Computed values

| Crystal | Space group | Case | Theory | Workfunction [eV] |
|---|---|---|---|---|
| rhombohedral ZrYP₂(101̄0) surface | R3̄m, no. 166 | film 6.6 angstroms in thickness | r²SCAN+D3(BJ) | 3.80 |